Computed values

[r2SCAN] low-density amorphous InGaZnO₄ (5.53 g/cm³), Ga atom (bonded to 4 O; 3.95 Å from the defect) at an O vacancy holding two H (charge +2; as one H on metal and a hydroxyl; the missing O was bonded to 2 In and 1 Zn; nearest metals In at 2.1 Å, In at 2.1 Å, Zn at 2.6 Å, Zn at 3.6 Å and Zn at 3.6 Å) (remark: such values missed their lab check; a learned potential made the glass): nuclear quadrupole coupling constant C_Q of ⁷¹Ga = -24.5 MHz, EFG tensor asymmetry = 0.51